Simulation summary

With LAK ΔSCF on r²SCAN geometries, we obtain for an O atom (neighbours Zn at 1.93 Å (which has 4 O), Zn at 1.96 Å (4 O), In at 2.09 Å (6 O)) in non-crystalline In–Ga–Zn oxide with [In]:[Ga]:[Zn] = 5:1:6 (defect-free, quenched sample 3) (remark: not checked against measurements; a learned potential made the glass) an O 1s core-level binding energy shift relative to the O average in the defect-free film of -0.74 eV.
With HSE06 ΔSCF on r²SCAN geometries, we obtain for the O atom (of those within 4 Å) whose 1s level changes most at an O vacancy holding one H (charge -1; with two electrons trapped on metals) in amorphous In-Ga oxide (In:Ga = 1:5) (remark: not checked against measurements; a learned potential made the glass; without the cell's charged background, about 0.2 eV higher per unit of positive charge; some sites include a lasting rearrangement of the glass; most sites are probably less stable than at charge +1) a ΔE_B(O 1s) relative to the O average in the defect-free film (mean of 6 sites) of -0.47 eV, an E_b(O 1s, lowest of 6 sites) − E_b(O 1s, defect-free film mean) of -0.95 eV and a highest of 6 site-resolved oxygen 1s binding-energy shifts, with the oxygen mean in the defect-free film taken as zero of 0.16 eV.
Calculations on an O atom (bonded to 2 Si at 1.61 to 1.62 Å with an angle of 138°; 0.4 Å into the amorphous HfO2 from the SiO2/HfO2 interface nearest the channel's lower face) in a stack of Si(110)/SiO2/HfO2 stack with HSE06 ΔSCF (remark: atoms' shifts narrowly missed their lab check; one small model of the interface; includes this model's interface dipole) yield an O 1s core-electron binding-energy shift ΔE_b against the interior average of the amorphous SiO2 on the top face of the channel of -0.08 eV.
With PBEsol ΔSCF on r²SCAN+rVV10 geometries, we obtain for an O atom (in C2H3O2; bonded to C, and to 2 Y of the surface) of reacted acetic acid (split into C2H3O2 (on Y) and H (on O)) on clean bixbyite Y2O3(111) surface (coverage 0.52 per nm²) (remark: not checked against measurements; other products may be lower) an E_B(O 1s) − E_B(O 1s, O bonded to C in AcOH gas) of -1.44 eV.
With LAK ΔSCF on r²SCAN geometries, we obtain for an O atom (neighbours Zn at 1.95 Å (which has 3 O), Zn at 1.99 Å (4 O), In at 2.07 Å (4 O); 2.84 Å from the defect) at an O vacancy holding one H (charge +1; as H on metal; the missing O was bonded to 1 In, 1 Ga and 2 Zn; nearest metals Zn at 2.0 Å, Zn at 2.0 Å, Ga at 2.2 Å, In at 2.9 Å and Zn at 3.1 Å) in non-crystalline In–Ga–Zn oxide with [In]:[Ga]:[Zn] = 2:1:2 (remark: not checked against measurements; a learned potential made the glass; includes a lasting rearrangement of the glass; without the cell's charged background, about 0.2 eV higher per unit of positive charge) an O 1s core-level binding energy shift relative to the O average in the defect-free film of 0.32 eV.
With HSE06 ΔSCF on r²SCAN geometries, we obtain for Si on Ge's site next to interstitial O in diamond-cubic Ge (space group Fd-3m) (at the measured lattice, charge 0, atom: O with 1 Si at 1.61 Å and 1 Ge at 1.79 Å, part of the defect) (remark: such values missed their lab check; one k-point can split like atoms by about 0.3 eV) an O 1s core-level binding energy shift relative to interstitial O in charge state 0 of 0.61 eV.
Calculations on an O atom (bonded to 2 Si at 1.61 to 1.67 Å with an angle of 122°; 1.9 Å into the amorphous SiO2 from the interface) in a stack of amorphous SiO2 on rutile SnO2(101) with PBEsol ΔSCF on HSE06 geometries (remark: atoms' shifts narrowly missed their lab check; one small model of the interface; includes this model's interface dipole) yield a core-level O 1s binding-energy shift (relative to the mean line inside the rutile SnO2) of 0.25 eV, an initial-state part of the O 1s shift (relative to the mean line inside the rutile SnO2) of -1.18 eV and a final-state (screening) part of the O 1s shift (relative to the mean line inside the rutile SnO2) of 1.43 eV.
Calculations on an O atom (in C2H4O; bonded to C, and to Si of the surface) of reacted MeCHO (turned into C2H5O2 (with OH from the slab, on Si)) on (101) surface of α-cristobalite SiO2 with a single-silanol density of 4.9 nm⁻² (coverage 0.61 per nm²) with r²SCAN ΔSCF on r²SCAN+rVV10 geometries (remark: not checked against measurements; other products may be lower) yield a core-level O 1s binding-energy shift (relative to O bonded to C in gaseous MeCHO) of -0.58 eV, an initial-state part of the O 1s shift (relative to O bonded to C in gaseous MeCHO) of 0.62 eV and a final-state (screening) part of the O 1s shift (relative to O bonded to C in gaseous MeCHO) of -1.20 eV.